Simulation summary

Q: What does r2SCAN+rVV10+SOC give for a neutral Sn interstitial in PdSnS (space group Pca21) (24-atom cell)?
A: The computed HOMO-LUMO gap is 0.000 eV.

Task: estimate the HSE06 result for a substitutional hafnium impurity at the indium site (Hf_{In}) (site 6 of 8) in ordered InAs₀.₅Sb₀.₅ (space group Cm, #8) (substitution level 1/24).
Answer: computed HOMO-LUMO gap 0.000 eV

Task: estimate the PBEsol result for Cd substituting for In (next to 3 P and 1 Sb) in In2Al4P3Sb3 (space group P3m1) (1 in 8) (remark: doubtful: the moment doesn't fit the electron count, so bands are partly filled on this k-mesh).
Answer: computed HOMO-LUMO gap 0.000 eV

Task: estimate the HSE06 result for a substitutional tin impurity at the aluminum site (Sn_{Al}) in Ga₃AlBAs₅ (space group Imm2, #44) (substitution level 1/5).
Answer: computed HOMO-LUMO gap 0.000 eV

Task: estimate the optB86b-vdW result for Hg4S2SeTe (space group Pmm2).
Answer: computed HOMO-LUMO gap 0.000 eV

Q: What does HSE06 give for a substitutional silicon impurity at the phosphorus site (Si_{P}) (site 5 of 5) in In₄Al₂P₅Sb (space group P1, #1) (substitution level 1/10)?
A: The computed HOMO-LUMO gap is 0.000 eV.

Q: What does r2SCAN+rVV10 give for a neutral As vacancy (site 5 of 5) in In4GaAs5 (space group Cm) (30-atom cell)?
A: The computed HOMO-LUMO gap is 0.000 eV.

Q: What does BEEF-vdW give for Te substituting for Sb (site 3 of 4) in In3AlAs2Sb2 (space group Cm) (1 in 8)?
A: The computed HOMO-LUMO gap is 0.000 eV.

Q: What does RS-DDH give for Sb substituting for S (site 5 of 5) in Mg3Zn5S5Te3 (space group P3m1) (1 in 15)?
A: The computed HOMO-LUMO gap is 0.000 eV, the cell spin magnetic moment is 0.999 μB and the largest local spin magnetic moment μ_spin is 0.228 μB.

Q: What does r2SCAN give for Bi substituting for Te (4-fold site) in SrTe3 (space group P-421m) (1 in 24)?
A: The computed HOMO-LUMO gap is 0.000 eV.

Q: What does HSE06 give for a substitutional arsenic impurity at the sulfur site (As_{S}) (next to 2 Cd and 2 Zn) in ordered Cd₀.₂₅Zn₀.₇₅S (space group P-4m2, #115) (12.5% As doping)?
A: The computed HOMO-LUMO gap is 0.000 eV.

Q: What does HSE06 give for a substitutional niobium impurity at the magnesium site (Nb_{Mg}) in B1 magnesium selenide (substitution level 1/16)?
A: The computed HOMO-LUMO gap is 1.248 eV, the cell spin magnetic moment is 3 μB and the largest local spin magnetic moment μ_spin is 2.059 μB.

Q: What does HSE06 give for a neutral strontium-site vacancy (V_{Sr}) (9-fold site) in Sr₂As (space group I4/mmm, #139) (30 atoms/cell)?
A: The computed HOMO-LUMO gap is 0.000 eV and the largest local spin magnetic moment μ_spin is 0.061 μB.

Task: estimate the PBEsol result for Ca2Pb (space group Pnma).
Answer: computed HOMO-LUMO gap 0.000 eV

Q: What does HSE06 give for a substitutional gold impurity at the palladium site (Au_{Pd}) in LuPdAs (space group P31m, #157) (substitution level 1/9)?
A: The computed HOMO-LUMO gap is 0.000 eV.

Task: estimate the PBEsol result for a substitutional tungsten impurity at the indium site (W_{In}) in chalcopyrite copper indium telluride (10% W doping).
Answer: computed HOMO-LUMO gap 0.000 eV

Task: estimate the PBEsol result for Hg₃SSe₂ (space group Cm, #8).
Answer: computed HOMO-LUMO gap 0.000 eV

Task: estimate the r2SCAN result for a neutral arsenic-site vacancy (V_{As}) (site 6 of 7) in InGa₆As₇ (space group R3m, #160) (42 atoms/cell).
Answer: computed HOMO-LUMO gap 0.000 eV

Task: estimate the PBEsol result for a substitutional tin impurity at the silicon site (Sn_{Si}) in Ge₁₁Si (space group C2, #5) (substitution level 1/4).
Answer: computed HOMO-LUMO gap 0.035 eV

Q: What does PBEsol give for a substitutional germanium impurity at the aluminum site (Ge_{Al}) in LiCuAl₂Se₄ (space group I-42m, #121) (substitution level 1/8)?
A: The computed HOMO-LUMO gap is 0.000 eV.

Task: estimate the r2SCAN result for ordered In₀.₂₅Ga₀.₇₅As₀.₁₂₅Sb₀.₈₇₅ (space group Cm, #8).
Answer: computed HOMO-LUMO gap 0.000 eV

Task: estimate the rVV10 result for a neutral nitrogen-site vacancy (V_{N}) (site 2 of 5) in In₆N₅As (space group P3m1, #156) (36 atoms/cell).
Answer: computed HOMO-LUMO gap 0.000 eV

Q: What does r2SCAN+D4 give for ordered Cd₀.₂₅Hg₀.₇₅Se₀.₇₅Te₀.₂₅ (space group R3m, #160)?
A: The computed HOMO-LUMO gap is 0.000 eV.

Q: What does optB88-vdW give for Si substituting for As (5-fold site) in HfZrTiPdNi3As4 (space group P1) (1 in 12)?
A: The computed HOMO-LUMO gap is 0.000 eV.

Task: estimate the HSE06 result for a substitutional potassium impurity at the barium site (K_{Ba}) (9-fold site) in Ba₃Al₂Sn₃ (space group P2₁/m, #11) (substitution level 1/12).
Answer: computed HOMO-LUMO gap 0.000 eV

Q: What does PBEsol give for a substitutional selenium impurity at the phosphorus site (Se_{P}) in B₅N₂P₂As (space group I-4m2, #119) (25% Se doping)?
A: The computed HOMO-LUMO gap is 0.000 eV.

Q: What does rVV10 give for a neutral molybdenum-site vacancy (V_{Mo}) (site 2 of 3) in TiMo₃Se₄Te₄ (space group P3m1, #156) (36 atoms/cell)?
A: The computed HOMO-LUMO gap is 0.000 eV.

Task: estimate the HSE06 result for a substitutional sulfur impurity at the chlorine site (S_{Cl}) in elpasolite cesium sodium bismuth chloride (substitution level 1/18) (remark: doubtful: the cell's symmetry or starting geometry may have kept it from a lower structure).
Answer: computed HOMO-LUMO gap 0.000 eV

Task: estimate the PBEsol result for a substitutional lead impurity at the aluminum site (Pb_{Al}) (site 2 of 2) in ordered In₀.₅Al₀.₅N (space group P3m1, #156) (1 in every 8, with -0.75% equibiaxial strain parallel to (0001) in the ordered crystal's frame).
Answer: computed HOMO-LUMO gap 0.000 eV

Task: estimate the r2SCAN+D3(BJ) result for a neutral gallium-site vacancy (V_{Ga}) (next to 1 As and 3 Sb) in ordered Ga₀.₈Al₀.₂As₀.₄Sb₀.₆ (space group Cm, #8) (30 atoms/cell).
Answer: computed HOMO-LUMO gap 0.000 eV

Task: estimate the PBEsol result for P substituting for O in Ba3NiN2O (space group P4/mmm) (1 in 4).
Answer: computed HOMO-LUMO gap 0.000 eV

Task: estimate the HSE06 result for a neutral O vacancy (site 1 of 6) in Mg2CuTeO6 (space group P1) (30-atom cell).
Answer: computed HOMO-LUMO gap 2.349 eV, cell spin magnetic moment 3 μB and largest local spin magnetic moment μ_spin 0.779 μB